{"formula": "As1 Se2 Si1 Y4", "sg": "No. 10", "xc": "DFT-r2SCAN", "plasma frequency [eV]": 3.76, "rms Fermi velocity [×10⁵ m/s]": 7.65, "resistivity times mean free path [×10⁻¹⁶ Ω m²]": 26.7, "lowest plasma frequency [eV]": 3.63, "highest plasma frequency [eV]": 3.83, "resistivity times mean free path along best axis [×10⁻¹⁶ Ω m²]": 25.7}
{"formula": "Cs1 O4 Os1 Rb2", "sg": "No. 119", "xc": "DFT-r2SCAN", "nearest neighbours (Os–O) [Å]": 1.84, "nearest neighbours (Rb–O) [Å]": 2.84, "nearest neighbours (Cs–O) [Å]": 3.08}
{"formula": "Hg1 K2 O2", "sg": "No. 139", "xc": "DFT-r2SCAN", "distance to the next valence band [eV]": 0.00}
{"formula": "Bi2 Ir1 Ti6", "sg": "No. 189", "xc": "DFT-r2SCAN", "electrons per atom (filled shells, Ti 3d)": 2.9, "band centre from the Fermi level (filled shells, Ti 3d) [eV]": -1.60, "electrons per atom (filled shells, Ir 5d)": 7.9, "band centre from the Fermi level (filled shells, Ir 5d) [eV]": -3.68, "electrons per atom (filled shells, Bi 6s)": 1.6, "band centre from the Fermi level (filled shells, Bi 6s) [eV]": -12.02}
{"formula": "Mo6 Nb2 Ta1 W3", "sg": "No. 71", "xc": "DFT-r2SCAN", "electrons per atom (filled shells, Ta 5d)": 3.9, "band centre from the Fermi level (filled shells, Ta 5d) [eV]": -2.48, "electrons per atom (filled shells, Nb 4d)": 4.2, "band centre from the Fermi level (filled shells, Nb 4d) [eV]": -2.46, "electrons per atom (filled shells, W 5d)": 4.8, "band centre from the Fermi level (filled shells, W 5d) [eV]": -2.67}
{"formula": "In3 Ir1 Mg3 Rh2", "sg": "No. 189", "xc": "DFT-r2SCAN", "permittivity at 633 nm (ε1)": 1.7, "permittivity at 633 nm (ε2)": 13}
{"formula": "K2 Na1 Sb1", "sg": "No. 194", "case": "121Sb Mössbauer spectroscopy", "xc": "r2SCAN+rVV10", "isomer shift against InSb (Sb) [mm/s]": 1.15, "quadrupole coupling (Sb) [mm/s]": -0.31, "field gradient Vzz (Sb) [×10²¹ V/m²]": 0.70, "field gradient's asymmetry (Sb)": 0.00}
{"formula": "La2 O2 Se1", "sg": "No. 194", "xc": "DFT-r2SCAN", "bulk modulus [GPa]": 98}
{"formula": "Br1 Cl1 F4 Fr2 Os1", "sg": "No. 42", "xc": "DFT-r2SCAN", "computed band gap [eV]": 0.69}
{"formula": "Ni6 Pt2 Sb1", "sg": "No. 2", "xc": "DFT-r2SCAN", "plasma frequency [eV]": 4.26, "rms Fermi velocity [×10⁵ m/s]": 2.98, "resistivity times mean free path [×10⁻¹⁶ Ω m²]": 9.87, "lowest plasma frequency [eV]": 3.71, "highest plasma frequency [eV]": 4.59, "resistivity times mean free path along best axis [×10⁻¹⁶ Ω m²]": 8.62}
{"formula": "Am1 Ba2 O6 Pb1", "sg": "No. 2", "xc": "DFT-r2SCAN", "mean Bader basin volume (Ba) [Å³]": 23.7, "mean Bader basin volume (Pb) [Å³]": 13.7, "mean Bader basin volume (Am) [Å³]": 15.1, "mean Bader basin volume (O) [Å³]": 14.4}
{"formula": "Ag1 La8", "sg": "No. 139", "xc": "DFT-r2SCAN", "field gradient Vzz (Ag) [×10²¹ V/m²]": -1.01, "field gradient's asymmetry (Ag)": 0.00}
{"formula": "Cs3Fe2I8", "sg": "C2/m", "xc": "r2SCAN+U+rVV10", "nearest neighbours (Fe–I) [Å]": 2.59, "nearest neighbours (Cs–I) [Å]": 3.70}
{"formula": "Mg1 O21 P6 Ta2", "sg": "No. 14", "xc": "DFT-r2SCAN", "gap slope with pressure [meV/GPa]": 77.4, "computed gap slope with log volume [eV]": -2.64, "computed least direct gap slope with log volume [eV]": -1.73, "hydrostatic bulk modulus [GPa]": 34.0}
{"formula": "K2TbIO6", "sg": "Fm-3m", "xc": "DFT-r2SCAN", "electrons per atom (filled shells, K 3p)": 6.0, "band centre from the valence band top (filled shells, K 3p) [eV]": -11.37, "electrons per atom (filled shells, Tb 5d)": 1.3, "band centre from the valence band top (filled shells, Tb 5d) [eV]": -3.14, "electrons per atom (filled shells, I 5p)": 1.4, "band centre from the valence band top (filled shells, I 5p) [eV]": -6.03}
{"formula": "K5AgI4", "sg": "I4/mmm", "xc": "r2SCAN+rVV10", "electron mass (in the ab plane) [m_e]": 0.40}
{"formula": "Gd2PuO6", "sg": "Immm", "xc": "DFT-r2SCAN", "formation energy [eV per atom]": -3.31}
{"formula": "Ag4 Ba1 S3", "sg": "No. 63", "xc": "DFT-r2SCAN", "gap slope with pressure [meV/GPa]": 1.4, "computed gap slope with log volume [eV]": -0.07, "computed least direct gap slope with log volume [eV]": -0.07, "hydrostatic bulk modulus [GPa]": 49.6}
{"formula": "Au2 K8 O1 Se1", "sg": "No. 65", "xc": "DFT-r2SCAN", "unscreened plasma energy of free electrons [eV]": 1.31, "least unscreened plasma energy over polarisations [eV]": 0.97, "lowest plasmon [eV]": 1.34, "width of clear window above plasmon [eV]": 0.69, "sunlight absorbed by an opaque piece [%]": 74, "daylight through a 10 nm film [%]": 73}
{"formula": "Pd3CdH", "sg": "Pm-3m", "xc": "DFT-r2SCAN", "nearest neighbours (Pd–H) [Å]": 2.02, "nearest neighbours (Pd–Cd) [Å]": 2.85}
{"formula": "Ba2 I1 N2", "sg": "No. 15", "xc": "r2SCAN+rVV10", "plasma frequency [eV]": 1.18, "rms Fermi velocity [×10⁵ m/s]": 1.90, "resistivity times mean free path [×10⁻¹⁶ Ω m²]": 90.3, "lowest plasma frequency [eV]": 0.19, "highest plasma frequency [eV]": 1.88, "resistivity times mean free path along best axis [×10⁻¹⁶ Ω m²]": 39.3}
{"formula": "Fe1 Ga3 Ge2 Y3", "sg": "No. 189", "xc": "DFT-r2SCAN", "volume [Å³ per atom]": 19.4}
{"formula": "F3 Mn1", "sg": "No. 55", "xc": "r2SCAN+U", "nearest neighbours (Mn–F) [Å]": 1.83}
{"formula": "C1 Ca1 La2", "sg": "No. 164", "xc": "DFT-r2SCAN", "mean Bader charge (La) [e]": 1.10, "mean Bader charge (C) [e]": -2.05}
{"formula": "Nb1 Ni2 P2", "sg": "No. 164", "xc": "DFT-r2SCAN", "plasma frequency [eV]": 4.70, "rms Fermi velocity [×10⁵ m/s]": 4.39, "resistivity times mean free path [×10⁻¹⁶ Ω m²]": 10.4, "lowest plasma frequency [eV]": 4.41, "highest plasma frequency [eV]": 5.24, "resistivity times mean free path along best axis [×10⁻¹⁶ Ω m²]": 8.88}
{"formula": "Ba5 In1 Si2", "sg": "No. 140", "xc": "DFT-r2SCAN", "plasma frequency [eV]": 1.39, "rms Fermi velocity [×10⁵ m/s]": 2.44, "resistivity times mean free path [×10⁻¹⁶ Ω m²]": 71.4, "lowest plasma frequency [eV]": 0.92, "highest plasma frequency [eV]": 1.58, "resistivity times mean free path along best axis [×10⁻¹⁶ Ω m²]": 59.2}
{"formula": "Ca2InRhO6", "sg": "P21/c", "xc": "DFT-r2SCAN", "electron mass (at 6° from c) [m_e]": 3.9, "electron mass (along b) [m_e]": 4.8, "electron mass (at 6° from the normal to the bc plane) [m_e]": 7.4}
{"formula": "Li3Pu3VS8", "sg": "R-3m", "xc": "DFT-r2SCAN", "states at Fermi level with spin-orbit coupling [per eV per atom]": 0.61}
{"formula": "Pd8 Sn1", "sg": "No. 139", "xc": "DFT-r2SCAN", "unscreened plasma energy of free electrons [eV]": 5.52, "least unscreened plasma energy over polarisations [eV]": 5.30, "plasmonic quality −ε1/ε2 at 633 nm": 0.64, "sunlight absorbed by an opaque piece [%]": 30, "daylight through a 10 nm film [%]": 25, "mean interband ε2 from 800 to 2500 nm": 43}
{"formula": "Y6SbAs2S3", "sg": "C2/m", "xc": "DFT-r2SCAN", "reflectance (450 nm) [%]": 27, "reflectance (550 nm) [%]": 21, "reflectance (633 nm) [%]": 17, "reflectance (650 nm) [%]": 16}
{"formula": "KSeH", "sg": "P21/m", "xc": "r2SCAN+rVV10", "energy above hull [meV/atom]": 0.0, "cohesive energy [eV/atom]": 2.81, "density [g/cm³]": 2.65}
{"formula": "Ni3PdO6", "sg": "R3", "xc": "r2SCAN+U shifted to the HSE06 gap", "computed onset above band gap [eV]": 0.04, "onset of direct absorption at 10 per μm [eV]": 1.76, "direct absorption at 589 nm [per μm]": 39, "efficiency of an ideal solar cell 0.5 μm thick by direct absorption [%]": 28.3}